Computed values

crystal; symmetry; system; theory; remark; energy of formation [eV/atom]
Sn8Ge3C5; Pm; -; PET-OMAD-S (machine-learned potential); -; 0.63
Ga8Te5Se3; Pm; Pm ordering, 36% unlike pairs; DFT (LDA); doubtful: it includes the strain energy of another functional's geometry; -0.37